{"compound": "NaLiNb2O6", "space_group": "R3", "system": "+1.5% uniaxial strain along [0001]", "method": "DFT (PBE)", "atomic volume [A^3/atom]": 11.9}